HSE06 on r2SCAN geometries run on amorphous Ga2O3, O atom (neighbours Ga at 1.80 Å (which has 4 O), Ga at 1.83 Å (4 O); 2.9 Å from the defect) at an O vacancy holding two H (charge 0; as two H on metals; the missing O was bonded to 3 Ga; nearest metals Ga at 1.7 Å, Ga at 2.1 Å, Ga at 2.9 Å, Ga at 3.2 Å and Ga at 3.5 Å) (remark: such values missed their lab check; a learned potential made the glass) finished: ¹⁷O QCC (C_Q) = 5.65 MHz, asymmetry ηQ of the quadrupole coupling tensor = 0.75
r²SCAN run on amorphous 3:1:1 indium-gallium-zinc oxide, O atom (bonded to 3 In and 1 Zn; 2.67 Å from the defect) at an O vacancy (charge 0; the missing O was bonded to 3 In and 1 Zn; nearest metals In at 1.8 Å, In at 2.1 Å, Zn at 2.4 Å, In at 2.4 Å and Ga at 2.9 Å) (remark: such values missed their lab check; a learned potential made the glass) finished: ¹⁷O QCC (C_Q) = 1.68 MHz, asymmetry ηQ of the quadrupole coupling tensor = 0.32
r²SCAN run on amorphous In-Ga-Zn oxide (In:Ga:Zn = 1:3:6), O atom (bonded to 1 Ga and 3 Zn; 3.33 Å from the defect) at an O vacancy holding one H (charge +1; as H on metal; the missing O was bonded to 1 Ga and 3 Zn; nearest metals Ga at 1.8 Å, Zn at 2.0 Å, Zn at 2.3 Å, Zn at 2.8 Å and Ga at 3.4 Å) (remark: such values missed their lab check; a learned potential made the glass) finished: ¹⁷O QCC (C_Q) = -2.22 MHz, asymmetry ηQ of the quadrupole coupling tensor = 0.74
LAK on r2SCAN geometries run on amorphous InGaZnO4 (cooled at 3 K/ps), O atom (bonded to 1 In, 1 Ga and 2 Zn; 2.54 Å from the defect) at an O vacancy (charge +2; the missing O was bonded to 2 Ga and 2 Zn; nearest metals Ga at 2.1 Å, Zn at 2.2 Å, Zn at 2.3 Å, Ga at 2.4 Å and In at 3.4 Å) (remark: such values missed their lab check; a learned potential made the glass) finished: ¹⁷O QCC (C_Q) = 0.79 MHz
r²SCAN run on amorphous gallium zinc oxide with an atomic Ga:Zn ratio of 2:1, O atom (bonded to 2 Ga and 1 Zn; 3.21 Å from the defect) at interstitial H (charge -1; as H on metal; nearest metals Ga at 1.6 Å, Zn at 1.8 Å, Ga at 2.9 Å, Ga at 3.2 Å and Zn at 3.2 Å) (remark: such values missed their lab check; a learned potential made the glass; usually not the lowest form at this charge) finished: ¹⁷O QCC (C_Q) = 5.91 MHz, asymmetry ηQ of the quadrupole coupling tensor = 0.23
HSE06 on r2SCAN geometries run on amorphous 5:1:6 indium-gallium-zinc oxide, O atom (neighbours Zn at 2.00 Å (which has 4 O), Zn at 2.06 Å (5 O), Zn at 2.06 Å (4 O), In at 2.14 Å (5 O); 3.92 Å from the defect) at an O vacancy holding one H (charge +1; as H on metal; the missing O was bonded to 1 In and 2 Zn; nearest metals Zn at 1.9 Å, Zn at 2.0 Å, In at 2.3 Å, Zn at 2.8 Å and Zn at 3.1 Å) (remark: such values missed their lab check; a learned potential made the glass; includes a lasting rearrangement of the glass) finished: ¹⁷O QCC (C_Q) = 3.90 MHz, asymmetry ηQ of the quadrupole coupling tensor = 0.78
HSE06 on r2SCAN geometries run on amorphous In-Zn oxide (In:Zn = 1:2), O atom (bonded to 2 In and 2 Zn; 3.16 Å from the defect) at interstitial H (charge +1; as a hydroxyl; nearest metals Zn at 2.4 Å, Zn at 2.5 Å, Zn at 2.6 Å, Zn at 2.7 Å and In at 2.7 Å) (remark: such values missed their lab check; a learned potential made the glass) finished: ¹⁷O QCC (C_Q) = 1.97 MHz
LAK on r2SCAN geometries run on amorphous 2:3:1 indium-gallium-zinc oxide, O atom (bonded to 2 Ga and 1 Zn; 3.06 Å from the defect) at an O vacancy with one H 3.9 Å away (charge -1; as H on metal; the missing O was bonded to 1 In, 2 Ga and 1 Zn; the metals nearest to the vacant site are Zn at 1.5 Å, Ga at 1.8 Å, Ga at 2.1 Å, Zn at 2.6 Å and In at 3.6 Å) (remark: such values missed their lab check; a learned potential made the glass; metals trap two of the electrons, and in HSE06 such forms are almost never as stable as charge +1) finished: ¹⁷O QCC (C_Q) = 4.63 MHz